[transition-state theory on PBEsol with r²SCAN+rVV10's prefactor] a single Re adatom on Re(0001) (remark: the same calculation in r2SCAN+rVV10 missed its lab check on barriers): jump rate per path along the easiest diffusion direction at 25 °C = 7700 s⁻¹, jump rate per path along the easiest diffusion direction at 100 °C = 400000 s⁻¹, jump rate per path along the easiest diffusion direction at 250 °C = 3.5e+07 s⁻¹, jump rate per path along the easiest diffusion direction at 400 °C = 4.2e+08 s⁻¹
[PBEsol (partly with r²SCAN force constants) + T-matrix and Boltzmann transport] wurtzite aluminium nitride (P6_3mc), arsenic at the aluminum position (As_Al), +2 charge state, excluding phonon scattering by free carriers, isotropic average (remark: the same calculation in r2SCAN missed its lab check on dopants that give free carriers; the defect's scattering is probably a little low): 300 K lattice thermal conductivity at a defect density of 1E17 cm-3 = 312 W/(m·K), phonon thermal conductivity at 300 K and a defect density of 1 × 10¹⁸ cm⁻³ = 308 W/(m·K), phonon thermal conductivity at 300 K and a defect density of 1 × 10¹⁹ cm⁻³ = 277 W/(m·K), phonon thermal conductivity at 300 K and a defect density of 1 × 10²⁰ cm⁻³ = 164 W/(m·K), κ_L at 300 K with 1 × 10²¹ defects/cm³ = 57.2 W/(m·K)
[LAK on r²SCAN geometries] InGaZnO4 (amorphous, low density, 4.75 g/cm³), O atom (bonded to 3 In at 2.05 to 2.15 Å), undefected host, quenched structure no. 6 (remark: such values missed their lab check; a learned potential made the glass): oxygen-17 quadrupolar coupling C_Q = 4.81 MHz
[LAK on r²SCAN geometries] amorphous 1:3:6 indium-gallium-zinc oxide, O atom (bonded to 1 Ga and 3 Zn; 3.04 Å from the defect) at an O vacancy holding one H (charge +1; as H on metal; the missing O was bonded to 2 Ga and 2 Zn; nearest metals Ga at 1.9 Å, Zn at 2.1 Å, Zn at 2.5 Å, Ga at 3.0 Å and Zn at 3.1 Å) (remark: such values missed their lab check; a learned potential made the glass): oxygen-17 quadrupolar coupling C_Q = -2.90 MHz
[rev-vdW-DF2] CH3F/Ir(111), clean surface, undissociated, 0.98 molecules/nm² (remark: the same calculation in r2SCAN+rVV10 missed its lab check): adsorption energy E_ads (negative = exothermic) = -0.23 eV
[r²SCAN+rVV10] phosphosilicate glass (P/Si molar ratio 0.125, simulated as Si32P4O74), reaction Si-O + HCl → Si-Cl + H-O of one molecule with one Si-O bond, breaking one 1.63 Å bond, chosen for its low saddle-point energy, between an attacked Si with 4 O ligands and a leaving O linking 2 Si at an angle of 137° (remark: barely checked against measurements; the glass is a bond-switching model; probably about 0.2 eV too low, to judge by coupled cluster on molecules; the highest of 2 saddles): ΔE‡ (relative to the separated gas molecule and glass) = 0.68 eV, E_act with respect to the molecule's most favorable state next to the bond = 1.12 eV
[HSE06 ΔSCF on r²SCAN+rVV10 geometries] hydroxylated monoclinic ZrO2(-111), with 4.5 bridging OH per nm², C atom (bonded to 2 O and C) of intact adsorbed acetic acid, coverage 0.75 per nm² (remark: not checked against measurements; at best metastable, as a reacted form is lower; a bond of the surface opens; less sure, as electrons probably drifted into a level that the hole pulls down): C 1s core-level shift (CLS) from the line of C with bonds to 2 O and to C in gas-phase AcOH = -1.40 eV
[r²SCAN] a-InGaO (In:Ga = 1:1), O atom (bonded to 3 In; 3.07 Å from the defect) at an O vacancy holding one H (charge -1; as H on metal; the missing O was bonded to 1 In and 2 Ga; nearest metals In at 1.5 Å, Ga at 1.7 Å, Ga at 2.7 Å, Ga at 3.5 Å and In at 3.7 Å) (remark: not checked against measurements; a learned potential made the glass; metals trap two of the electrons, and in HSE06 such forms are almost never as stable as charge +1; without the cell's charged background, about 0.2 eV higher per unit of positive charge; with the core hole its sign may differ): initial-state chemical shift of the O 1s binding energy from its mean in the defect-free film = -0.59 eV, change in the atom's initial-state O 1s binding energy on introducing the defect = 0.03 eV